Relaxed structures from a DFT study of Er on Si's site in SiC (P63mc)

They can include metastable forms and reference structures, such as a clean host or a free molecule. Learned potentials proposed many of the starting structures, and made any amorphous part.

A periodic cell (C48ErSi47, charge +1, net moment 2 μB), relaxed in HSE06 with forces of up to 0.22 eV/Å left:
96
Lattice="0 0 10.0772 9.2335 5.3309 0 0 10.6619 0" pbc="T T T"
Si 1.577 2.753 0.033
Si 3.076 5.329 0.018
Si 6.064 5.306 0.031
Si 1.552 7.938 0.012
Si 4.603 7.997 0.006
Si 7.652 8.086 0.03
Si 3.165 10.638 0.034
Si 6.16 10.663 0.017
Si 9.232 10.658 0.005
Si 4.626 13.326 0.005
Si 7.683 13.267 0.01
C 1.537 2.666 1.904
C 3.078 5.327 1.895
C 6.152 5.323 1.902
C 1.54 7.99 1.899
C 4.614 7.993 1.888
C 7.692 7.999 1.902
C 3.077 10.656 1.905
C 6.152 10.659 1.895
C 9.232 10.66 1.888
C 4.616 13.323 1.887
C 7.691 13.322 1.897
C 9.231 5.329 2.061
Si 4.609 4.433 2.53
Si 1.534 4.45 2.53
Si 3.076 7.104 2.527
Si 6.148 7.105 2.525
Si 4.62 9.764 2.529
Si 7.693 9.781 2.529
Si 3.079 12.437 2.527
Si 6.152 12.436 2.526
Si 9.23 12.437 2.526
Si 9.229 7.098 2.56
Si 1.526 9.767 2.555
Si 7.7 15.098 2.556
C 3.073 1.773 4.417
C 4.605 4.434 4.413
C 1.535 4.453 4.412
C 3.084 7.103 4.414
C 6.154 7.103 4.416
C 4.624 9.766 4.412
C 7.694 9.785 4.413
C 6.146 12.435 4.413
C 9.23 12.441 4.419
C 7.678 4.433 4.454
C 9.231 7.125 4.454
C 1.55 9.764 4.455
Si 1.541 2.684 5.028
Si 0 5.337 5.041
Si 3.075 5.331 5.035
Si 6.138 5.321 5.03
Si 9.231 5.33 5.049
Si 1.547 7.985 5.039
Si 4.618 7.994 5.038
Si 7.687 8.015 5.028
Si 3.093 10.652 5.029
Si 6.154 10.663 5.035
Si 4.613 13.323 5.038
Si 7.683 13.318 5.04
C 1.544 2.694 6.907
C 4.612 2.664 6.929
C 3.076 5.33 6.921
C 6.123 5.322 6.909
C 1.553 7.979 6.916
C 4.614 7.996 6.929
C 7.682 8.028 6.907
C 3.102 10.652 6.907
C 6.153 10.666 6.92
C 9.231 10.662 6.932
C 7.677 13.31 6.918
C 9.229 5.335 7.024
Si 1.607 0.929 7.48
Si 7.619 6.262 7.483
Si 9.232 8.889 7.547
Si 9.232 14.133 7.545
Si 3.086 3.565 7.553
Si 1.543 6.208 7.561
Si 4.598 6.223 7.552
Si 3.076 8.881 7.552
Si 6.141 8.901 7.552
Si 7.689 11.538 7.562
Si 4.627 11.551 7.552
Si 6.153 14.21 7.552
C 7.331 6.427 9.332
C 1.889 11.749 9.336
C 4.575 6.231 9.449
C 0.003 8.598 9.377
C 6.117 8.916 9.449
C 4.652 11.559 9.45
C 3.114 3.578 9.451
C 1.557 6.174 9.456
C 3.065 8.882 9.453
C 9.232 8.868 9.451
C 7.678 11.502 9.456
C 6.169 14.214 9.453
Er 9.228 5.397 9.885

A periodic cell (C48ErSi47, charge +1, net moment 2 μB), relaxed in DD-RSH-CAM with forces of up to 0.22 eV/Å left:
96
Lattice="0 0 10.0772 9.2335 5.3309 0 0 10.6619 0" pbc="T T T"
Si 1.578 2.754 0.033
Si 3.076 5.329 0.018
Si 6.062 5.305 0.031
Si 1.551 7.937 0.011
Si 4.603 7.997 0.006
Si 7.652 8.087 0.03
Si 3.166 10.638 0.033
Si 6.16 10.663 0.017
Si 9.232 10.658 0.005
Si 4.626 13.326 0.005
Si 7.683 13.267 0.009
C 1.537 2.666 1.904
C 3.078 5.327 1.895
C 6.152 5.323 1.902
C 1.54 7.99 1.899
C 4.614 7.992 1.888
C 7.692 7.998 1.902
C 3.076 10.656 1.905
C 6.152 10.659 1.895
C 9.232 10.66 1.889
C 4.616 13.323 1.887
C 7.691 13.322 1.897
C 9.231 5.329 2.066
Si 1.534 4.45 2.53
Si 4.608 4.432 2.53
Si 3.076 7.104 2.527
Si 6.148 7.104 2.525
Si 4.62 9.764 2.529
Si 7.693 9.781 2.529
Si 3.079 12.437 2.527
Si 6.152 12.436 2.526
Si 9.23 12.437 2.526
Si 9.229 7.099 2.561
Si 1.527 9.767 2.557
Si 7.699 15.098 2.557
C 3.072 1.773 4.418
C 4.604 4.434 4.413
C 1.535 4.453 4.412
C 3.084 7.103 4.414
C 6.154 7.103 4.416
C 4.624 9.766 4.412
C 7.694 9.785 4.413
C 6.146 12.435 4.413
C 9.23 12.441 4.42
C 7.677 4.433 4.454
C 9.23 7.126 4.455
C 1.552 9.763 4.455
Si 1.541 2.685 5.028
Si 0 5.337 5.041
Si 3.075 5.331 5.035
Si 6.138 5.321 5.03
Si 9.231 5.33 5.047
Si 1.547 7.984 5.039
Si 4.618 7.994 5.038
Si 7.687 8.015 5.028
Si 3.094 10.652 5.029
Si 6.154 10.663 5.035
Si 4.613 13.323 5.038
Si 7.682 13.318 5.04
C 1.544 2.694 6.907
C 4.612 2.664 6.929
C 3.075 5.33 6.921
C 6.122 5.322 6.909
C 1.553 7.979 6.916
C 4.614 7.996 6.929
C 7.682 8.028 6.907
C 3.103 10.652 6.907
C 6.153 10.666 6.92
C 9.231 10.662 6.932
C 7.677 13.309 6.918
C 9.229 5.334 7.024
Si 1.607 0.929 7.479
Si 7.618 6.262 7.481
Si 9.232 8.889 7.547
Si 9.232 14.132 7.545
Si 3.086 3.565 7.554
Si 1.543 6.207 7.561
Si 4.598 6.223 7.552
Si 3.076 8.881 7.552
Si 6.141 8.901 7.552
Si 7.689 11.538 7.563
Si 4.628 11.551 7.552
Si 6.154 14.21 7.551
C 7.326 6.43 9.33
C 1.894 11.752 9.334
C 4.574 6.232 9.449
C 0.004 8.595 9.376
C 6.116 8.917 9.45
C 4.653 11.56 9.45
C 3.115 3.578 9.452
C 1.558 6.174 9.456
C 3.064 8.882 9.453
C 9.231 8.868 9.451
C 7.677 11.502 9.457
C 6.17 14.214 9.453
Er 9.228 5.4 9.886
